First-principles data

* low-density non-crystalline InGaZnO4 (mass density 4.75 g/cm³), Ga atom (bonded to 4 O; 2.30 Å from the defect) at an O vacancy (charge +2; the missing O was bonded to 1 In, 1 Ga and 1 Zn; nearest metals Zn at 1.7 Å, In at 2.3 Å, Ga at 2.3 Å, Ga at 3.3 Å and Zn at 3.5 Å): HSE06 on r²SCAN geometries (remark: such values missed their lab check; a learned potential made the glass) C_Q(⁷¹Ga) 24.7 MHz